formula	symmetry	case	theory	remark	result
La2CoPdC	P4/mmm	-	mBEEF	-	atomic volume 20.0 Å^3/atom
CuAlSe2	P42/m	Zn incorporated on the Cu sublattice (ZnCu), 1 in 8	HSE06	-	net spin magnetization integrated over the cell 1 Bohr magnetons; maximum local spin moment 0.298 Bohr magnetons
CoAl6Si2	P-62m	-	optB86b-vdW	doubtful: it includes the strain energy of another functional's geometry	heat of formation -0.17 eV atom⁻¹
Au2Zn2In	I4/mmm	neutral antisite Zn on the In sublattice (ZnIn), 25-atom cell, from the pure elements	PBEsol	-	energy of formation 0.38 eV
Y6GaTe5	C2/m	-	r2SCAN	-	smallest interatomic separation 2.845 Å
V2O3	C2/m	-	r2SCAN	-	electronic DOS in a window of about ±0.2 eV centered on the Fermi energy 0.577 states/eV per atom
Mg4IrPtAl2	P-6m2	-	SG4	-	electronic DOS in a window of about ±0.4 eV centered on the Fermi energy 0.447 states/eV per atom
HgSe	Pnma	ultrathin sheet, 1 layer	HSE06+D3	-	cleaving energy 0.33 J/m2
Nb2WTiC4	R3m	(11-20)-oriented surface, 4.6 Å film	r2SCAN	-	electronic DOS in a window of about ±0.2 eV centered on the Fermi energy 0.456 states/eV per atom
LaRu	P63/mmc	neutral Xe interstitial defect (Xe_i), 32-atom cell, from the pure elements	MACE-MPA-0 (machine-learned potential)	-	energy of formation 0.47 eV
La2Fe3	P-3m1	(10-10) surface, 3.5 Å film	MS-PBEl	-	electronic DOS in a window of about ±0.2 eV centered on the Fermi energy 0.418 states/eV per atom; spin polarisation in the vicinity of the Fermi level -10.53 %; maximum local spin moment 2.315 Bohr magnetons
FeAu2Ag6	P-1	-	r2SCAN	-	electronic DOS in a window of about ±0.4 eV centered on the Fermi energy 0.375 states/eV per atom; spin polarisation in the vicinity of the Fermi level -31.78 %; maximum local spin moment 3.260 Bohr magnetons
Mg3Ru	I4/mmm	-	r2SCAN	-	unit-cell edge length a 4.108 Å; c lattice constant 16.30 Å; theoretical density 4.200 g cm⁻³; average distance from each atom to its closest neighbor 2.856 Å; smallest interatomic separation 2.839 Å
CdHgSeTe	R3m	(11-20)-oriented surface, 4.5 Å film	r2SCAN	-	CBM depth below vacuum 3.81 eV
NbTi2Si3C6	P3m1	Sc incorporated on the Ti sublattice (ScTi) (site 1 of 2), 1 in 6	PBEsol	-	substitution energy E_sub 0.41 eV
AgAl6	I4/mmm	-	MS-PBEl	-	electronic DOS in a window of about ±0.4 eV centered on the Fermi energy 0.332 states/eV per atom
LaCo2	Fd-3m	-	PBEsol	doubtful	spin polarisation in the vicinity of the Fermi level -17.97 %
MgAu2ZnAl	P3m1	-	r2SCAN	-	heat of formation -0.44 eV atom⁻¹
ScHfTi2Sb2	I4mm	(100) surface, 3.9 Å film	HSE06	doubtful: it includes the strain energy of another functional's geometry	surface formation energy 1.69 J/m2
YSO	Cmce	neutral Cu interstitial defect (Cu_i), 36-atom cell, from the pure elements	r²SCAN-L	doubtful: it includes the strain energy of another functional's geometry	energy of formation 3.32 eV
In2B2PSb3	P-4m2	-	PBEsol	-	atomic volume 23.1 Å^3/atom
Pb4S3	C2/m	-	r2SCAN	-	atomic volume 27.4 Å^3/atom
Au14CuGe	Amm2	neutral Au vacancy (VAu) (site 3 of 7), 32-atom cell	LDA	-	electronic DOS in a window of about ±0.4 eV centered on the Fermi energy 0.319 states/eV per atom
LaBiO2Te	I4mm	-	MACE-MPA-0 (machine-learned potential)	without LO-TO splitting	top zone-centre optical mode 377 1/cm